r2SCAN+rVV10 run on Hf(NMe2)4 adsorbed on bare bixbyite In2O3(111), coverage 0.56 per nm², intact finished: shortest adsorbate–surface N–In distance = 2.30 Å, shortest adsorbate–surface Hf–O distance = 2.19 Å, largest change in d(Hf–N) from the free to the adsorbed molecule = 0.182 Å, largest change in d(C–N) from the free to the adsorbed molecule = 0.026 Å, largest change in d(C–H) from the free to the adsorbed molecule = -0.013 Å